{"formula": "gaseous HfO(OH)2", "case": "name: dihydroxooxohafnium", "xc": "ωB97X-D3(BJ)", "shortest Hf-O distance (center to ligand) [Å]": 1.767, "longest Hf-O distance (center to ligand) [Å]": 1.971, "smallest O-Hf-O angle [degrees]": 115, "largest O-Hf-O angle [degrees]": 118}
{"formula": "*WBr4 → *WBr3 + *Br over W(110)", "xc": "rev-vdW-DF2", "remark": "this method missed its lab check; the barrier may be too low, as DFT didn't follow the whole path; a reactant or product has no intact minimum", "activation barrier from the adsorbed reactant [eV]": 0.15}